Crystal & System & Method & Remark & Core-level Ti 2p3/2 binding energy (from the Fermi level, calibrated to one measured line) [eV] \\
\hline
clean (001)-oriented C54 TiSi$_{2}$ surface & surface Ti atom (bonded to 8 Si, and to Cl of the adsorbate; level with the adsorbate-free surface's top heavy atom; one of 2 alike) beside intact adsorbed SiCl4, surface coverage 0.64 nm⁻² & PBEsol ΔSCF on r2SCAN+rVV10 geometries & its lab check passed, but had no case like this; the thin slab distorts; the surface is metastable, as it has a lower form; its calibration, in a metal, may not carry over; at best metastable, as a reacted form is lower & 453.79 \\
bare TiN(100) surface & surface Ti atom (bonded to 5 N, and to O of the adsorbate; 0.1 Å below the adsorbate-free surface's top heavy atom) beside intact adsorbed H2O2, surface coverage 0.86 nm⁻² & PBEsol ΔSCF on r2SCAN+rVV10 geometries & its lab check passed, but had no case like this; its calibration, in a metal, may not carry over; at best metastable, as a reacted form is lower & 454.84 \\